Simulation summary

crystal; space group; case; observed; method; remark; index of refraction (n); Δn
monoclinic NbInCa2O6; P21/c, #14; using r2SCAN+D4 cell and atomic positions; -; r²SCAN; of the electrons alone, at long wavelengths; 2.09; 0.0275
livingstonite HgSb4S8; -; -; -; revPBE; "it relaxed far from the starting structure; of the electrons alone, at long wavelengths"; 2.26; 0.899
rock-salt strontium selenide; Fm-3m, #225; -; refractive index 2.22 (at 589 nm); r2SCANh; of the electrons alone, at long wavelengths; 2.13; 0.000
alpha-lithium iodate; -; -; refractive index 1.883 (hexagonal, at 633 nm), size of the birefringence 0.15 (α, single crystal, approximate, no - ne); r2SCAN+D3; of the electrons alone, at long wavelengths; 1.88; 0.129